Compound & System & Method & Remark & Zn 1s binding energy shift in the initial-state approximation, relative to the Zn mean in the pristine film [eV] & Defect-induced initial-state shift in the Zn 1s binding energy of the same atom [eV] \\
\hline
amorphous InGaZnO4 & Zn atom (bonded to 4 O; 3.56 Å from the defect) at an O vacancy holding one H (charge -1; as H on metal; the missing O was bonded to 3 In and 1 Zn; nearest metals Zn at 1.7 Å, In at 2.0 Å, In at 2.3 Å, In at 2.3 Å and Zn at 3.0 Å) & r2SCAN meta-GGA & not checked against measurements; a learned potential made the glass; it may ionize in a larger cell; metals trap two of the electrons, and in HSE06 such forms are almost never as stable as charge +1; without the cell's charged background, about 0.2 eV higher per unit of positive charge; with the core hole its sign may differ & 0.41 & -0.07 \\